First-principles data

- PtHfS$_{4}$ (P2/m), +1.5% biaxial strain in the (100) plane: SevenNet-0+D3(BJ) (machine-learned potential) (remark: without LO-TO splitting) top zone-centre optical mode 336 cm^-1